PBEsol gives orthorhombic Ba₆Au₂Al [Fmmm] an incompressibility of 18 GPa.

LDA predicts that tetragonal ordered Cd₀.₂₅Hg₀.₂₅Zn₀.₅Te [I4̄] has an incompressibility of 52 GPa.

r2SCAN predicts that hexagonal KMo₃Te₃ [P6₃/m] has an incompressibility of 30 GPa.

MACE-MPA-0 (machine-learned potential) predicts that rhombohedral V₆Mo [R3̄] has an incompressibility of 193 GPa.

PBEsol predicts that orthorhombic SrPdAg [Imma] has an incompressibility of 76 GPa.

HSE06 predicts that cubic Sc₃Ga [Pm3̄m] has an incompressibility of 67 GPa.

SOGGA predicts that orthorhombic NaLiCuAs [Ama2] has an incompressibility of 39 GPa.

PBEsol gives rhombohedral LaInSe₂ [R3̄m] an incompressibility of 38 GPa.

PBEsol gives tetragonal KRb₄AuO₂Te [P4/mmm] an incompressibility of 22 GPa.

PBEsol gives SrLaIr2Ga2 [P-3m1] an incompressibility of 84 GPa.

MACE-MPA-0+D3(BJ) (machine-learned potential) gives triclinic In₂Ga₂B₄AsP₇ [P1] an incompressibility of 95 GPa.

PET-OMAD-S (machine-learned potential) predicts that Mg5HfAg4 [P4/mmm] has an incompressibility of 69 GPa.